DFT results

Task: estimate the DFT-r2SCAN result for Pd4Al3Si [R3].
Answer: average volume of palladium atoms by Bader partitioning 20.3 Å³, average volume of aluminum atoms by Bader partitioning 6.5 Å³ and average volume of silicon atoms by Bader partitioning 13.0 Å³

Task: estimate the DFT-r2SCAN result for Mg2CoAuN [P4/mmm].
Answer: average volume of magnesium atoms by Bader partitioning 5.2 Å³, average volume of cobalt atoms by Bader partitioning 13.4 Å³, average volume of gold atoms by Bader partitioning 30.7 Å³ and average volume of nitrogen atoms by Bader partitioning 13.7 Å³